Simulation summary

Pd₂PtSrAs [C2/m, No. 12] / HSEsol / density of states within about 0.4 eV of the Fermi level 0.353 states/eV per atom
Ge₂BiInTe₅ [P3m1, No. 156], neutral Ge_In, 36-atom simulation cell / LDA / density of states within about 0.4 eV of the Fermi level 0.276 states/eV per atom